Simulation summary

With SCAN+rVV10, we obtain for a substitutional cadmium impurity at the lithium site in LiSr₃TaO₆ in R-3c, no. 167 (1 out of 4) a total magnetic moment per cell of 1 μ_B and a highest spin magnetic moment among all atomic sites of 0.262 μ_B. With HSE06 hybrid DFT, we obtain for BaAg₂VS₄ in I222, no. 23 (remark: doubtful: it includes the strain energy of another functional's geometry) a formation energy per atom of -1.0 eV/atom. With r2SCAN meta-GGA, we obtain for a substitutional iron impurity at the copper site in La₂Cu₂O₅ in Pbam, no. 55 (1 out of 8) a substitution energy of -2.0 eV. With HISS, we obtain for the (101) surface of Zr2TiGa2 in P4/mbm (11.6 Å film) a magnetic moment per atom of 0.5 μB per atom. With DFT (PBEsol), we obtain for NiAu₃(110) surface in P4/mmm, no. 123 (8.2 Å thick layer) (remark: doubtful) an average DOS within approximately ±0.2 eV of the Fermi level of 1.052 states/eV per atom. With r2SCAN meta-GGA, we obtain for Pb₄SnSe₅(100) surface in Immm, no. 71 (6.4 Å thick layer) a surface formation energy of 0.6 J/m2. With TASK, we obtain for a thin (10-10)-oriented layer of PdAuSb₂ (about 15 Å thick, with arsenic in place of the outermost antimony) an average DOS within approximately ±0.2 eV of the Fermi level of 0.416 states/eV per atom. Calculations on a substitutional bromine impurity at the oxygen site in rutile (titania) (x_Br = 3.12%) with BLYP (remark: doubtful: the moment doesn't fit the electron count, so bands are partly filled on this k-mesh) yield a total magnetic moment per cell of 0.805 μ_B and a highest spin magnetic moment among all atomic sites of 0.120 μ_B. With HSE12s, we obtain for a thin (11-20)-oriented layer of In₄P₃Sb (approx. thickness: 11 Å, orientation: {110} (parent cubic basis), substitution: As for outermost Sb) a calculated E_gap of 1.3 eV. With DFT (PBEsol), we obtain for Zr4FeCu3 in P4/mmm a formation energy per atom of -0.1 eV/atom. Calculations on the (010) surface of Pb2Sn2SeTe3 in C2/m (11.1 Å film) with DFT-LDA (remark: doubtful: the gap is so narrow that the bands may be crossed or inverted) yield a calculated E_gap of 0.0 eV. With DFT-LDA, we obtain for a neutral tantalum vacancy defect in TiTaCu₂Ge₄ in P4mm, no. 99 (32-atom host supercell, chemical potentials taken from the elemental phases) (remark: doubtful: it includes the strain energy of another functional's geometry) an energy of formation of 2.4 eV.